DFT results

According to LAK + Landauer transport, Al at the Σ17 (410)[001] symmetric tilt grain boundary in fcc Cu (substitutional at Cu site, 1.26 solute atoms/nm²) (remark: the same calculation in r2SCAN missed its lab check on pure metals' clean boundaries; may not be converged) has a specific resistance added to the clean boundary's of -0.002 fΩ m², a specific resistance of 0.131 fΩ m², a mean electron reflection probability of 13.0 % and a Landauer conductance per area of 0.9858 ×10¹⁵ S/m². According to HSE06 + Boltzmann transport with a constant mean free path, CoHfAs (space group Pnma) (r²SCAN geometry, b < a < c setting) (remark: the same calculation in r2SCAN missed its lab check; its Fermi surface is small, so slight doping could change this greatly) has an ordinary weak-field Hall coefficient at 295 K (negative if electron-like) (field along a) of -398 ×10⁻¹⁰ m³/C, an ordinary weak-field Hall coefficient at 295 K (negative if electron-like) (field along b) of -12.1 ×10⁻¹⁰ m³/C, an ordinary weak-field Hall coefficient at 295 K (negative if electron-like) (field along c) of 252 ×10⁻¹⁰ m³/C and an ordinary weak-field Hall coefficient at 295 K (negative if electron-like) (averaged over directions) of -52.4 ×10⁻¹⁰ m³/C. According to r²SCAN+rVV10, a free-standing (101) film of 12 cation layers cut from polar orthorhombic (Pca21) ZrO2 (polar axis c, 1×2 cell, with 1 × (O²⁻ added on the positive face and O²⁻ taken off on the negative face) per 74 Å² cell) (remark: not checked against measurements) has a mean bond length in cation layer 7 (counted from the polarization's positive face) of 2.149 Å, a mean bond length in cation layer 8 (counted from the polarization's positive face) of 2.148 Å, a mean bond length in cation layer 9 (counted from the polarization's positive face) of 2.148 Å, a mean bond length in cation layer 10 (counted from the polarization's positive face) of 2.148 Å, a mean bond length in cation layer 11 (counted from the polarization's positive face) of 2.130 Å and a mean bond length in cation layer 12 (counted from the polarization's positive face) of 2.074 Å. At the r²SCAN ΔSCF on HSE06 geometries level, an Al atom (bonded to 4 O at 1.79 to 2.08 Å and 1 H at 1.79 Å; bonded to the added H; 0.3 Å into the amorphous InGaZn4O7 from the interface) at an O vacancy with added 2 H (charge +2; 1.2 Å into the amorphous Al2O3 from the interface) in a stack of amorphous InGaZn4O7 capped with amorphous Al2O3 (remark: atoms' shifts narrowly missed their lab check; one small model of the interface; includes a wider rearrangement of the stack; the frozen core made Al's shifts 12% off in test molecules) shows a core-level Al 2p binding-energy shift (relative to the same atom without the defect) of 0.67 eV. At the optB88-vdW//rev-vdW-DF2 level, the reaction SiC* → C* + Si* on Si-terminated tetragonal WSi2(112) (remark: the same calculation in rev-vdW-DF2 missed its lab check; the surface itself rearranges) shows an activation barrier from the adsorbed reactant of 1.10 eV. At the r²SCAN+rVV10 level, the reaction Si-O + HF → Si-F + H-O of one molecule with one Si-O bond in a-Al2SiO5 (at one 1.58 Å bond picked for a low transition state, with the attacked Si bonded to 4 O, and the leaving O to 1 Si and 1 Al at an angle of 142° to the bond, with the molecule beside it, before it reacts) (remark: a learned potential made the glass) shows a Bader charge of the attacked Si of 3.24 e, a Bader charge of the leaving O of -1.62 e, a Bader charge of the molecule's F of -0.80 e and a Bader charge of the transferred H of 0.74 e. At the r2SCAN level, an O atom (neighbours In at 2.11 Å (which has 7 O), In at 2.13 Å (5 O), In at 2.17 Å (4 O), In at 2.27 Å (7 O); 2.96 Å from the defect) at an O vacancy (charge +1; the missing O was bonded to 3 In and 1 Ga; nearest metals In at 2.1 Å, In at 2.2 Å, In at 2.5 Å, Ga at 3.2 Å and Ga at 3.2 Å) in amorphous In-Ga-O with In:Ga = 1:1 (remark: not checked against measurements; a learned potential made the glass; this form is never the stable one in HSE06) shows an isotropic ¹⁷O hyperfine coupling of -76.0 MHz, a principal ¹⁷O hyperfine value (smallest in size) of -65.0 MHz, a principal ¹⁷O hyperfine value (middle in size) of -66.0 MHz and a principal ¹⁷O hyperfine value (largest in size) of -98.0 MHz. According to optB88-vdW//rev-vdW-DF2, HN(CH3)2 adsorbed on the Mo (321) facet (remark: the same calculation in rev-vdW-DF2 missed its lab check on binding energies) has a harmonic free energy of adsorption at 10 Pa (200 °C) of -0.22 eV, a harmonic free energy of adsorption at 10 Pa (300 °C) of 0.02 eV and a harmonic free energy of adsorption at 10 Pa (400 °C) of 0.26 eV. At the LAK on r²SCAN geometries level, an In atom (bonded to 5 O; to 4 O without the defect; 2.52 Å from the defect) at interstitial H (charge +1; as a hydroxyl; nearest metals In at 2.5 Å, In at 2.7 Å, Zn at 2.7 Å, In at 2.9 Å and In at 3.1 Å) in a-In–Ga–Zn–O with cation ratio In:Ga:Zn = 10:1:1 (remark: such values missed their lab check, which had only other elements; a learned potential made the glass; the sign means little, as η is near 1) shows a quadrupole coupling C_Q of ¹¹⁵In of 291 MHz. At the PBEsol level, Ga-doped wurtzite Al0.75Sc0.25N with Ga on 16.7% of cation sites (no applied stress, one SQS realization with cell contents Al28Sc12Ga8N48, uniformly poled (one domain)) (remark: not checked against measurements) shows an elastic constant C11 of 306 GPa, an elastic constant C12 of 143 GPa, an elastic constant C13 of 124 GPa, an elastic constant C33 of 239 GPa and an elastic constant C44 of 92 GPa. According to r2SCAN, an O atom (bonded to 2 In and 1 Zn; to 2 In and 2 Zn without the defect; 3.52 Å from the defect) at interstitial H (charge +1; as a hydroxyl; nearest metals Zn at 2.3 Å, In at 2.3 Å, Zn at 2.4 Å, Ga at 2.7 Å and Zn at 3.0 Å) in a-In–Ga–Zn–O with cation ratio In:Ga:Zn = 2:1:3 (remark: such values missed their lab check; a learned potential made the glass) has a quadrupole coupling C_Q of ¹⁷O of -3.08 MHz and a field-gradient asymmetry η of 0.77. According to ωB97M-V//r²SCAN+rVV10 with a CCSD(T) cluster correction, the reaction OH* + aniline → NHPh* + H2O on β-Si3N4(0001) with 6.0 OH/nm² and 6.0 NH/nm² (1.50 nm² surface unit cell) (remark: not checked against measurements; the slab has a lower form) has a reaction energy (from the separated reactants to the adsorbed products) of 0.17 eV, a reaction energy (from the separated reactants to the separated products) of 0.64 eV and a desorption energy of the gaseous product of 0.47 eV. According to r²SCAN-D4//ωB97X-D3(BJ), gaseous Ir(acac)3 (name: tris(acetylacetonato)iridium) (remark: not checked against measurements; the ion is at best metastable) has an adiabatic electron affinity of 0.15 eV and an anion vertical detachment energy of 0.40 eV. At the B3LYP-D4/C-PCM with 12 explicit outer waters level, [Ge(C2O4)(OH)4]²⁻ in aqueous solution (octahedral, singlet, ligand bound by 2 carboxyl O; ligand, in any protonation state: oxalate) shows a mean bond length from Ge to the ligand's carboxyl O of 2.043 Å, a mean bond length from Ge to hydroxide of 1.862 Å, a number of hydrogen bonds donated to the outer waters of 3 and a number of hydrogen bonds accepted from the outer waters of 8. At the optB88-vdW//rev-vdW-DF2 level, the reaction Ti(CH3NCH2)* → Ti* + CH3NCH2* on Si-terminated C49-TiSi2(021) (axes a < c < b) (remark: the same calculation in rev-vdW-DF2 missed its lab check; the surface itself rearranges) shows an activation barrier from the adsorbed reactant of 1.19 eV. At the PBEsol ΔSCF on r²SCAN+rVV10 geometries level, a Si atom (bonded to N and 3 C; one of 2 alike) of intact adsorbed SiMe3(NHSiMe3) on hydroxylated monoclinic HfO2(-111), with 2.3 terminal OH and 2.3 bridging OH per nm² (coverage 0.76 per nm²) (remark: its lab check passed, but had no case like this) shows a core-level Si 2p3/2 binding energy (from the vacuum level of the adsorbate-free surface, calibrated to one measured line) of 105.79 eV.